[RPBE ΔSCF on r2SCAN+rVV10 geometries] Ru(0001) slab with an ordered (2×2) overlayer of O adatoms in threefold hcp positions (¼ monolayer), Cl atom (bonded to 3 Ru of the surface; one of 2 alike) of reacted SiCl4 (split into Cl2Si (on O and Ru) and 2 × Cl (on Ru)), coverage 0.99 × 10¹⁴ cm⁻² (remark: its lab check passed, but had no case like this; other products may be lower): binding energy E_b of the chlorine 2p3/2 level with respect to the Fermi energy after calibration to one experimental line = 198.52 eV